Calculated properties

[r2SCAN+rVV10] Li₂BaSiSe₄ (I4̄2m): E_form = -1.42 eV/atom
[PBEsol, Reuss's bound at 300 K] shandite-type Pd₃Tl₂S₂: B_R (300 K, PBEsol) = 61 GPa
[PBE] Ba₃CdIn₂ (P3̄m1): calculated E_gap = 0.00 eV
[r2SCAN, for the best-conducting or the mean polarisation] YPdIn₂ (Cmcm): lowest plasmon resonance energy (max-conductivity or avg. polarization) = 12.33 eV